1. pristine ($\bar{1}$11) facet of m-HfO$_{2}$, one impact of a neutral 50 eV Ar atom, incidence at 55° to the normal, projectile path 1.49 Å from O 0.6 Å under the surface top and 0.70 Å from Hf 0.9 Å under the surface top, 0 K slab, depths from the highest atom of the host, negative above it: r2SCAN molecular dynamics (remark: one trajectory, not a mean) instantaneous projectile kinetic energy (t = 25.9 fs) 49.84 eV, instantaneous projectile kinetic energy (t = 30.1 fs) 48.95 eV, instantaneous projectile kinetic energy (t = 43.5 fs) 37.84 eV, instantaneous projectile kinetic energy (t = 48.8 fs) 18.97 eV, instantaneous projectile kinetic energy (t = 55.7 fs) 17.80 eV, instantaneous projectile kinetic energy (t = 84.2 fs) 16.77 eV